DFT results

| compound | system | method | remark | average Mo-Cl bonding distance, added atoms to substrate atoms [Å] |
|---|---|---|---|---|
| bcc Mo(100) with one adsorbed Cl atom per cell | 159 Å² surface cell | DFT (r2SCAN) | the bare face reconstructs in this cell | 2.50 |